DFT results

Na₈CmSi₆O₁₈ (R-3m, #166) by r2SCAN => M_tot 6 μB per formula unit, magnetic polarization J 0.17 T
SrAuZn2Si (Imm2) by r2SCAN => ΔE_f -0.43 eV per atom
AlIr₄Y₂Si₃ (P-4m2, #115) by r2SCAN => V/N 16.8 Å3/atom
SnNbHf₂ (P4/mmm, #123) by r2SCAN => bulk modulus K 126 GPa
SnY₂Se (R-3m, #166) by r2SCAN+rVV10 => number of electrons in occupied 4d states per Y atom 2.0, occupied Y 4d band centre relative to E_F -2.63 eV, number of electrons in occupied 5s states per Sn atom 1.3, occupied Sn 5s band centre relative to E_F -7.17 eV, number of electrons in occupied 5p states per Sn atom 3.2, occupied Sn 5p band centre relative to E_F -1.55 eV
Al₇Cu₂Y₂Ca (R-3m, #166) by r2SCAN => unscreened Drude plasma frequency ħω_p 4.11 eV, minimum Drude plasma frequency over polarization directions 3.46 eV, lowest plasmon energy ħω_pl 14.39 eV, plasmonic figure of merit −ε′/ε″ at 633 nm 0.03, α_s (opaque sample) 40 %, luminous transmittance T_lum for a 10 nm thin film 17 %
SnIrY₂ (P2₁/m, #11) by r2SCAN => calculated band-gap energy 0.00 eV
Ga₈Pd₂Co₃ (Cmmm, #65) by r2SCAN => average partial charge on cobalt by Bader partitioning -0.46 e, average partial charge on palladium by Bader partitioning -0.83 e, average partial charge on gallium by Bader partitioning 0.38 e
RhNb₄Ti₄ (I4/mmm, #139) by r2SCAN => average partial charge on titanium by Bader partitioning 0.90 e, average partial charge on niobium by Bader partitioning -0.43 e, average partial charge on rhodium by Bader partitioning -1.86 e
barium tritelluride (Pmm2, #25) by r2SCAN+rVV10 => real permittivity ε′ at 633 nm 1.9, absorptive part ε_2 of the complex permittivity for 633 nm light 3.3
Fe₆ZrGe₄ (R-3m, #166) by r2SCAN => number of electrons in occupied 4d states per Zr atom 3.4, occupied Zr 4d band centre relative to E_F -2.77 eV, number of electrons in occupied 3d states per Fe atom 6.8, occupied Fe 3d band centre relative to E_F -3.08 eV, number of electrons in occupied 4s states per Ge atom 1.4, occupied Ge 4s band centre relative to E_F -9.81 eV
Zn₁₂Rh₅La₂ (R-3m, #166) by r2SCAN => R at λ = 450 nm 56 %, R at λ = 550 nm 54 %, R at λ = 633 nm 59 %, R at λ = 650 nm 60 %